{"compound": "Ba3Ir3In", "space_group": "Cmcm, orthorhombic", "method": "r²SCAN", "unscreened Drude plasma energy [eV]": 2.31, "lowest principal unscreened plasma frequency [eV]": 1.61, "lowest-energy plasmon [eV]": 10.74, "solar absorptance αs (opaque) [%]": 51, "VLT (10 nm film) [%]": 31, "width of the hyperbolic region [eV]": 0.00}
{"compound": "LaPt2Au4", "space_group": "I4/mmm, tetragonal", "method": "r²SCAN", "unscreened Drude plasma energy [eV]": 4.43, "lowest principal unscreened plasma frequency [eV]": 2.79, "−ε′/ε″ (633 nm)": 0.33, "solar absorptance αs (opaque) [%]": 40, "VLT (10 nm film) [%]": 32, "width of the hyperbolic region [eV]": 0.00}
{"compound": "TbRh3B", "space_group": "Pm-3m, cubic", "method": "r²SCAN", "unscreened Drude plasma energy [eV]": 3.69, "lowest-energy plasmon [eV]": 7.76, "solar absorptance αs (opaque) [%]": 48, "VLT (10 nm film) [%]": 16, "interband ε2 averaged over 800–2500 nm": 14}
{"compound": "YZr2N3", "space_group": "P-3m1", "method": "r²SCAN", "unscreened Drude plasma energy [eV]": 6.19, "lowest principal unscreened plasma frequency [eV]": 5.40, "lowest-energy plasmon [eV]": 2.62, "spectral width of the transmission window above the plasmon [eV]": 0.11, "−ε′/ε″ (633 nm)": 4.2, "solar absorptance αs (opaque) [%]": 24}
{"compound": "LaCu4In8", "space_group": "I4/mmm, tetragonal", "method": "r²SCAN", "unscreened Drude plasma energy [eV]": 4.96, "lowest-energy plasmon [eV]": 11.97, "−ε′/ε″ (633 nm)": 0.71, "solar absorptance αs (opaque) [%]": 26, "VLT (10 nm film) [%]": 15, "width of the hyperbolic region [eV]": 0.00}
{"compound": "Mg14HfZn", "space_group": "P-6m2", "method": "r²SCAN", "unscreened Drude plasma energy [eV]": 4.04, "lowest principal unscreened plasma frequency [eV]": 3.19, "lowest-energy plasmon [eV]": 11.35, "−ε′/ε″ (633 nm)": 1.3, "solar absorptance αs (opaque) [%]": 19, "VLT (10 nm film) [%]": 21}
{"compound": "AgGa2Al5", "space_group": "I4/mmm, tetragonal", "method": "r²SCAN", "unscreened Drude plasma energy [eV]": 8.50, "lowest-energy plasmon [eV]": 15.16, "−ε′/ε″ (633 nm)": 1.7, "solar absorptance αs (opaque) [%]": 12, "VLT (10 nm film) [%]": 9, "width of the hyperbolic region [eV]": 0.00}
{"compound": "Sr2Ir3CuAs4", "space_group": "P-4m2, tetragonal", "method": "r²SCAN", "unscreened Drude plasma energy [eV]": 4.01, "lowest principal unscreened plasma frequency [eV]": 2.42, "lowest-energy plasmon [eV]": 16.41, "−ε′/ε″ (633 nm)": 0.49, "solar absorptance αs (opaque) [%]": 43, "VLT (10 nm film) [%]": 47}
{"compound": "BaCaMgGa", "space_group": "F-43m, cubic", "method": "r²SCAN", "unscreened Drude plasma energy [eV]": 3.82, "lowest-energy plasmon [eV]": 9.82, "−ε′/ε″ (633 nm)": 0.32, "solar absorptance αs (opaque) [%]": 39, "VLT (10 nm film) [%]": 27, "interband ε2 averaged over 800–2500 nm": 27}
{"compound": "Sc4RhAl3", "space_group": "P4/mmm, tetragonal", "method": "r²SCAN", "unscreened Drude plasma energy [eV]": 3.54, "lowest principal unscreened plasma frequency [eV]": 2.79, "lowest-energy plasmon [eV]": 14.22, "−ε′/ε″ (633 nm)": 0.06, "solar absorptance αs (opaque) [%]": 45, "VLT (10 nm film) [%]": 20}
{"compound": "Mg4RhGe", "space_group": "C2/c, monoclinic", "method": "r²SCAN", "unscreened Drude plasma energy [eV]": 3.21, "lowest principal unscreened plasma frequency [eV]": 2.88, "lowest-energy plasmon [eV]": 12.03, "−ε′/ε″ (633 nm)": 0.18, "solar absorptance αs (opaque) [%]": 42, "VLT (10 nm film) [%]": 24}
{"compound": "LaNi2Zn2", "space_group": "I4/mmm, tetragonal", "method": "r²SCAN", "unscreened Drude plasma energy [eV]": 5.04, "lowest principal unscreened plasma frequency [eV]": 4.25, "lowest-energy plasmon [eV]": 12.44, "−ε′/ε″ (633 nm)": 0.18, "solar absorptance αs (opaque) [%]": 35, "VLT (10 nm film) [%]": 21}
{"compound": "Y4Si7", "space_group": "Pmm2, orthorhombic", "method": "r²SCAN", "unscreened Drude plasma energy [eV]": 3.25, "lowest principal unscreened plasma frequency [eV]": 2.39, "lowest-energy plasmon [eV]": 15.91, "−ε′/ε″ (633 nm)": 0.08, "solar absorptance αs (opaque) [%]": 41, "VLT (10 nm film) [%]": 23}
{"compound": "Pt3IrTe8", "space_group": "C2/m, monoclinic", "method": "r²SCAN+rVV10", "unscreened Drude plasma energy [eV]": 3.60, "lowest principal unscreened plasma frequency [eV]": 2.90, "lowest-energy plasmon [eV]": 19.24, "solar absorptance αs (opaque) [%]": 43, "VLT (10 nm film) [%]": 18, "width of the hyperbolic region [eV]": 0.00}
{"compound": "Ba2IrCu", "space_group": "Amm2, orthorhombic", "method": "r²SCAN", "unscreened Drude plasma energy [eV]": 1.67, "lowest principal unscreened plasma frequency [eV]": 1.13, "lowest-energy plasmon [eV]": 7.66, "solar absorptance αs (opaque) [%]": 52, "VLT (10 nm film) [%]": 32, "width of the hyperbolic region [eV]": 0.00}
{"compound": "K2YbCuCl6", "space_group": "Fm-3m, cubic", "method": "r²SCAN+rVV10", "unscreened Drude plasma energy [eV]": 0.75, "lowest-energy plasmon [eV]": 0.73, "spectral width of the transmission window above the plasmon [eV]": 4.36, "solar absorptance αs (opaque) [%]": 91, "VLT (10 nm film) [%]": 98, "interband ε2 averaged over 800–2500 nm": 0.25}
{"compound": "BaNiIn4", "space_group": "Cmcm, orthorhombic", "method": "r²SCAN", "unscreened Drude plasma energy [eV]": 4.50, "lowest principal unscreened plasma frequency [eV]": 3.49, "lowest-energy plasmon [eV]": 11.22, "−ε′/ε″ (633 nm)": 0.60, "solar absorptance αs (opaque) [%]": 32, "VLT (10 nm film) [%]": 24}
{"compound": "double perovskite Ba2MgReO6", "method": "r²SCAN", "unscreened Drude plasma energy [eV]": 1.44, "lowest-energy plasmon [eV]": 0.91, "spectral width of the transmission window above the plasmon [eV]": 2.06, "solar absorptance αs (opaque) [%]": 81, "VLT (10 nm film) [%]": 95, "interband ε2 averaged over 800–2500 nm": 0.16}
{"compound": "CoIrTe4", "space_group": "P2/m", "method": "r²SCAN+rVV10", "unscreened Drude plasma energy [eV]": 4.26, "lowest principal unscreened plasma frequency [eV]": 3.20, "lowest-energy plasmon [eV]": 19.41, "solar absorptance αs (opaque) [%]": 45, "VLT (10 nm film) [%]": 25, "width of the hyperbolic region [eV]": 0.00}
{"compound": "Ba2Pt4In3Sb", "space_group": "P-4m2, tetragonal", "method": "r²SCAN", "unscreened Drude plasma energy [eV]": 3.80, "lowest principal unscreened plasma frequency [eV]": 2.09, "lowest-energy plasmon [eV]": 10.65, "−ε′/ε″ (633 nm)": 0.67, "solar absorptance αs (opaque) [%]": 38, "VLT (10 nm film) [%]": 36}
{"compound": "Cs3AgPb2Br9", "space_group": "P-3m1", "method": "r²SCAN+rVV10", "unscreened Drude plasma energy [eV]": 1.75, "lowest-energy plasmon [eV]": 14.73, "solar absorptance αs (opaque) [%]": 85, "VLT (10 nm film) [%]": 93, "width of the hyperbolic region [eV]": 0.00, "interband ε2 averaged over 800–2500 nm": 2.5}
{"compound": "TiMo2Ge6", "space_group": "C222", "method": "r²SCAN", "unscreened Drude plasma energy [eV]": 2.02, "lowest-energy plasmon [eV]": 19.66, "solar absorptance αs (opaque) [%]": 45, "VLT (10 nm film) [%]": 14, "width of the hyperbolic region [eV]": 0.00, "interband ε2 averaged over 800–2500 nm": 29}
{"compound": "YAgIn", "space_group": "P-62m, hexagonal", "method": "r²SCAN", "unscreened Drude plasma energy [eV]": 3.50, "lowest principal unscreened plasma frequency [eV]": 2.13, "lowest-energy plasmon [eV]": 11.98, "solar absorptance αs (opaque) [%]": 42, "VLT (10 nm film) [%]": 27, "width of the hyperbolic region [eV]": 0.00}
{"compound": "LiPd2Tl", "space_group": "I4/mmm, tetragonal", "method": "r²SCAN", "unscreened Drude plasma energy [eV]": 6.53, "lowest principal unscreened plasma frequency [eV]": 5.43, "lowest-energy plasmon [eV]": 8.91, "−ε′/ε″ (633 nm)": 0.62, "solar absorptance αs (opaque) [%]": 33, "VLT (10 nm film) [%]": 35}
{"compound": "Pd5Au6In", "space_group": "Cmmm, orthorhombic", "method": "r²SCAN", "unscreened Drude plasma energy [eV]": 5.77, "lowest principal unscreened plasma frequency [eV]": 5.67, "−ε′/ε″ (633 nm)": 0.53, "solar absorptance αs (opaque) [%]": 33, "VLT (10 nm film) [%]": 31, "width of the hyperbolic region [eV]": 0.00}
{"compound": "Ba2PtZn2", "space_group": "C2/m, monoclinic", "method": "r²SCAN", "unscreened Drude plasma energy [eV]": 2.79, "lowest principal unscreened plasma frequency [eV]": 2.48, "lowest-energy plasmon [eV]": 8.64, "−ε′/ε″ (633 nm)": 0.57, "solar absorptance αs (opaque) [%]": 42, "VLT (10 nm film) [%]": 42}
{"compound": "MgZrCoPt", "space_group": "F-43m", "method": "r²SCAN", "unscreened Drude plasma energy [eV]": 3.85, "lowest-energy plasmon [eV]": 13.96, "solar absorptance αs (opaque) [%]": 48, "VLT (10 nm film) [%]": 21, "interband ε2 averaged over 800–2500 nm": 20}
{"compound": "YAuZn", "space_group": "P-62m, hexagonal", "method": "r²SCAN", "unscreened Drude plasma energy [eV]": 4.21, "lowest principal unscreened plasma frequency [eV]": 3.54, "solar absorptance αs (opaque) [%]": 38, "VLT (10 nm film) [%]": 22, "interband ε2 averaged over 800–2500 nm": 34}
{"compound": "Sr3Pt2Sn3", "space_group": "Cmcm, orthorhombic", "method": "r²SCAN", "unscreened Drude plasma energy [eV]": 3.24, "lowest principal unscreened plasma frequency [eV]": 2.25, "lowest-energy plasmon [eV]": 11.71, "solar absorptance αs (opaque) [%]": 49, "VLT (10 nm film) [%]": 36, "width of the hyperbolic region [eV]": 0.00}
{"compound": "Mn2Ir6B", "space_group": "Fm-3m", "method": "r²SCAN", "unscreened Drude plasma energy [eV]": 3.98, "−ε′/ε″ (633 nm)": 0.13, "solar absorptance αs (opaque) [%]": 34, "VLT (10 nm film) [%]": 19, "interband ε2 averaged over 800–2500 nm": 62}
{"compound": "Yb4Rh7Sb6", "space_group": "Im-3m, cubic", "method": "r²SCAN", "unscreened Drude plasma energy [eV]": 2.03, "solar absorptance αs (opaque) [%]": 46, "VLT (10 nm film) [%]": 26, "interband ε2 averaged over 800–2500 nm": 36}
{"compound": "LaZrIr", "space_group": "P4/nmm, tetragonal", "method": "r²SCAN", "unscreened Drude plasma energy [eV]": 4.53, "lowest principal unscreened plasma frequency [eV]": 4.32, "lowest-energy plasmon [eV]": 12.32, "solar absorptance αs (opaque) [%]": 47, "VLT (10 nm film) [%]": 32, "width of the hyperbolic region [eV]": 0.00}